| formula | space group | method | stiffness matrix element C46 [GPa] |
|---|---|---|---|
| FeO | C2/m, monoclinic | r2SCAN+U | -9.6 |